Calculations on a (001)-oriented surface of In₂Ag₂Au₃ [P1̄, #2] (film thickness 6.6 Å) with PET-MAD-S 1.6 (machine-learned potential) yield a surface formation energy of 0.84 J m-2. Calculations on the (001) surface of Al2VO5 [Cmcm] (9.6 Å film) with HSE06 (remark: doubtful: it includes the strain energy of another functional's geometry) yield a surface formation energy of 0.87 J m-2. Calculations on a (100)-oriented surface of Al₂CuAgS₄ [I4̄2m, #121] (film thickness 10.6 Å) with HSE06 (remark: doubtful: it includes the strain energy of another functional's geometry) yield a surface formation energy of 1.16 J m-2. Calculations on a (100)-oriented surface of Cu₃TiHf [P4/nmm, #129] (film thickness 7.9 Å) with PBEsol yield a surface formation energy of 2.28 J m-2. With PBEsol, we obtain for a (010)-oriented surface of Al₅GaMn₄ [C2/m, #12] (film thickness 7.9 Å) a surface formation energy of 1.91 J m-2. Calculations on a (100)-oriented surface of Sn₂SrTe₃ [Immm, #71] (film thickness 9.1 Å) with BLYP (remark: doubtful: it includes the strain energy of another functional's geometry) yield a surface formation energy of 0.08 J m-2. With PBEsol, we obtain for the (100) surface of Co2B [I4/mcm] (9.8 Å film) a surface formation energy of 3.63 J m-2. Calculations on a (010)-oriented surface of V₃C₂ [Cmcm, #63] (film thickness 4.6 Å) with PBEsol yield a surface formation energy of 4.05 J m-2. Calculations on a (100)-oriented surface of AlGa₄PSb₄ [Imm2, #44] (film thickness 6.4 Å) with PBEsol yield a surface formation energy of 0.64 J m-2. With r2SCAN, we obtain for a (112̄0)-oriented surface of AlHf₂N [R3̄m, #166] (film thickness 4.7 Å) a surface formation energy of 2.01 J m-2. Calculations on a (111)-oriented surface of Ir₆Zr₂B [Fm3̄m, #225] (film thickness 4.6 Å) with HSE06 (remark: doubtful: it includes the strain energy of another functional's geometry) yield a surface formation energy of 2.61 J m-2. Calculations on a (112̄0)-oriented surface of SnInY₄C₂ [P6̄m2, #187] (film thickness 3.6 Å) with PET-OMAD-S (machine-learned potential) yield a surface formation energy of 0.92 J m-2. With PBEsol, we obtain for a (010)-oriented surface of InTi₅ [Amm2, #38] (film thickness 7.3 Å) a surface formation energy of 1.85 J m-2. With SOGGA, we obtain for a (100)-oriented surface of GaIn₂Mg₅ [I4/mmm, #139] (film thickness 11.1 Å) (remark: doubtful: it includes the strain energy of another functional's geometry) a surface formation energy of 0.80 J m-2. With HSEsol, we obtain for a (112̄0)-oriented surface of RhLaGe [P6₃/mmc, #194] (film thickness 6.4 Å) (remark: doubtful: it includes the strain energy of another functional's geometry) a surface formation energy of 1.45 J m-2. With HSE06, we obtain for a (010)-oriented surface of Ge₂Sb₂SeTe₄ [Cm, #8] (film thickness 8.9 Å) (remark: doubtful: it includes the strain energy of another functional's geometry) a surface formation energy of 0.16 J m-2. Calculations on the (100) surface of SrMg2Zn2 [I4/mmm] (11.0 Å film) with HSE06 (remark: doubtful: it includes the strain energy of another functional's geometry) yield a surface formation energy of 0.75 J m-2. Calculations on the (010) surface of Pd6ZnIn5 [C2/m] (20.5 Å film) with HSE06 (remark: doubtful: it includes the strain energy of another functional's geometry) yield a surface formation energy of 0.88 J m-2. Calculations on a (001)-oriented surface of monoclinic PbSeO₄ (film thickness 7.0 Å) with PBEsol yield a surface formation energy of 0.24 J m-2. Calculations on a (100)-oriented surface of Cu₅Co₂ [C2/m, #12] (film thickness 8.2 Å) with HSE12s (remark: doubtful: it includes the strain energy of another functional's geometry) yield a surface formation energy of 1.23 J m-2. With r2SCAN, we obtain for a (112̄0)-oriented surface of V₂Nb₂CN₃ [P3m1, #156] (film thickness 4.3 Å) a surface formation energy of 2.78 J m-2. With PBEsol, we obtain for a (100)-oriented surface of SnNi₅ [Cmmm, #65] (film thickness 7.3 Å) a surface formation energy of 2.13 J m-2. Calculations on a (100)-oriented surface of Ga₃Sr₂ [Fdd2, #43] (film thickness 7.8 Å) with HSE06 (remark: doubtful: it includes the strain energy of another functional's geometry) yield a surface formation energy of 0.67 J m-2. Calculations on a (100)-oriented surface of Bi₂HgSn₂ [P4/mbm, #127] (film thickness 12.9 Å) with HISS+SOC (remark: doubtful: it includes the strain energy of another functional's geometry) yield a surface formation energy of 0.27 J m-2. Calculations on a (010)-oriented surface of Cd₂BaCs₂O₄ [C2/m, #12] (film thickness 4.0 Å) with SCAN+rVV10 (remark: doubtful: it includes the strain energy of another functional's geometry) yield a surface formation energy of 0.47 J m-2. With HSE06, we obtain for a (112̄0)-oriented surface of SnPtMg₂ [P6₃/mmc, #194] (film thickness 11.5 Å) (remark: doubtful: it includes the strain energy of another functional's geometry) a surface formation energy of 0.92 J m-2. Calculations on a (010)-oriented surface of CoTa₅ [Cmmm, #65] (film thickness 13.3 Å) with N12 (remark: doubtful: it includes the strain energy of another functional's geometry) yield a surface formation energy of 2.79 J m-2. Calculations on a (101̄0)-oriented surface of ZnNi₃Sc₂ [P6₃/mmc, #194] (film thickness 8.6 Å) with PBEsol yield a surface formation energy of 1.94 J m-2. With r2SCAN, we obtain for the (11-20) surface of Zr2TaSiC4 [P3m1] (8.5 Å film) a surface formation energy of 1.56 J m-2. Calculations on the (110) surface of VRh8 [I4/mmm] (11.3 Å film) with optB86b-vdW (remark: doubtful: it includes the strain energy of another functional's geometry) yield a surface formation energy of 2.69 J m-2. With HSE12s, we obtain for a (110)-oriented surface of Na₂KP [Fm3̄m, #225] (film thickness 10.1 Å) (remark: doubtful: it includes the strain energy of another functional's geometry) a surface formation energy of 0.35 J m-2. Calculations on a (110)-oriented surface of Au₅SrBa₄ [P4/mmm, #123] (film thickness 5.5 Å) with PET-MAD-S 1.6 (machine-learned potential) yield a surface formation energy of 0.52 J m-2.